r²SCAN gives HfTi3N4 in Pm-3m a G of 190 GPa and a modulus of elasticity in tension of 467 GPa.
r2SCAN+rVV10 predicts that TaAs4 in C2/c, no. 15 has a G of 44 GPa and a modulus of elasticity in tension of 114 GPa.
r²SCAN predicts that VCuLi2S4 in Pma2, no. 28 has a G of 10 GPa and a modulus of elasticity in tension of 24 GPa.
r²SCAN predicts that SiBC2 in P-4m2, no. 115 has a G of 129 GPa and a modulus of elasticity in tension of 331 GPa.
r2SCAN+U predicts that CrCaP2O7 in P-1, no. 2 has a G of 36 GPa and a modulus of elasticity in tension of 93 GPa.
r2SCAN+rVV10 predicts that ZnCs2Br4 in Pnma, no. 62 has a G of 7 GPa and a modulus of elasticity in tension of 18 GPa.
r2SCAN+rVV10 predicts that TiNa2Cl6 in P-3m1, no. 164 has a G of 12 GPa and a modulus of elasticity in tension of 31 GPa.
r²SCAN predicts that Ta2OF4 in Im-3m, no. 229 has a G of 43 GPa and a modulus of elasticity in tension of 115 GPa.
r2SCAN+rVV10 predicts that SnIrMgLi in F-43m, no. 216 has a G of 52 GPa and a modulus of elasticity in tension of 136 GPa.
r²SCAN gives Ta2Dy2Pb3SrO12 in P2_1, no. 4 a G of 60 GPa and a modulus of elasticity in tension of 153 GPa.
r²SCAN gives NaK2PO4 in Pnma, no. 62 a G of 21 GPa and a modulus of elasticity in tension of 54 GPa.
r²SCAN predicts that ilmenite NaSbO3 in R-3 has a G of 42.8 GPa and a modulus of elasticity in tension of 110 GPa.
r²SCAN gives Cu3Co in P-6m2, no. 187 a G of 60 GPa and a modulus of elasticity in tension of 162 GPa.
r²SCAN predicts that SnNb2Ta in P4/mmm, no. 123 has a G of 76 GPa and a modulus of elasticity in tension of 200 GPa.
r²SCAN gives ZnMg2N2 in P6_3/mmc, no. 194 a G of 79 GPa and a modulus of elasticity in tension of 197 GPa.
r²SCAN gives AgGa2SbS2 in Cmc21 a G of 24 GPa and a modulus of elasticity in tension of 63 GPa.
r2SCAN+rVV10 predicts that GaAgRb2As2 in Ibam, no. 72 has a G of 13 GPa and a modulus of elasticity in tension of 35 GPa.
GGA-PBEsol gives NaCl-type GeAs a G of 49 GPa and a modulus of elasticity in tension of 123 GPa.
r²SCAN gives V2MnFe6Al3 in Immm a G of 163 GPa and a modulus of elasticity in tension of 394 GPa.
r2SCAN+U gives Pt2NiCdO6 in Cmmm, no. 65 a G of 77 GPa and a modulus of elasticity in tension of 206 GPa.
r2SCAN+U predicts that MoZn3O4 in P4_2/mmc, no. 131 has a G of 39 GPa and a modulus of elasticity in tension of 106 GPa.
r²SCAN predicts that Al5ZnTa2 in P4/mmm, no. 123 has a G of 109 GPa and a modulus of elasticity in tension of 262 GPa.
Measurements on RuSc (Pm-3m) find a Young's modulus of 155 GPa (B2). r²SCAN predicts that CsCl-type RuSc has a G of 57 GPa and a modulus of elasticity in tension of 153 GPa.
r2SCAN+rVV10 gives Cs2PtC18H18Cl6 in P-3m1 a G of 31 GPa and a modulus of elasticity in tension of 76 GPa.